| Crystal | Symmetry | Functional | ΔHf [eV atom⁻¹] | experimental value |
|---|---|---|---|---|
| YbLuGa4Al2 | P4/mmm | DFT (r2SCAN) | -0.47 | - |
| ScNiSi | Imm2 | DFT (r2SCAN) | -0.89 | - |
| Nb4Co8Al3Si | P4/mmm | DFT (r2SCAN) | -0.45 | - |
| Ba7Ga2Bi6 | R3 | DFT (r2SCAN) | -1.02 | - |
| Ag5V2Se8 | P-42m | DFT-PBEsol | -0.28 | - |
| VMnP4 | Cm | DFT (r2SCAN) | -0.47 | - |
| Ba5Fe11BO23 | P3 | DFT (r2SCAN) | -2.15 | - |
| Li3CuS2 | P-4m2 | DFT (r2SCAN) | -1.17 | - |
| NaGaH4 | P3121 | DFT (r2SCAN) | -0.16 | - |
| NpRh3 | Pm-3m | DFT-PBE | -0.40 | - |
| rutile-type IrO2 | - | DFT-PBE | -0.79 | formation enthalpy -242 kJ/mol (tetragonal) |
| Ca6Sn3S10 | I-4m2 | DFT (r2SCAN) | -1.68 | - |